DFT results

## trigonal InGaTe (#156), ε_[0001] = +1%, uniaxial
DFT (PBEsol) results
remark: without LO-TO splitting
highest-frequency Γ mode without LO–TO splitting: 139 1/cm

## hexagonal IrRh (#187)
DFT (PBEsol) results
Θ$_D$ (elastic): 392.5 K

## wurtzite BeTe (P63mc)
RPA@r2SCAN results
energy relative to zinc blende: 4.01 meV/atom

## V4Ir6AlIn (I4/mmm)
HISS results
remark: doubtful: the cell and its end members may not have kept one structure
V$_2$Ir$_3$Al–V$_2$Ir$_3$In mixing energy (P4/mmm endmembers as reference): 49.98 meV/atom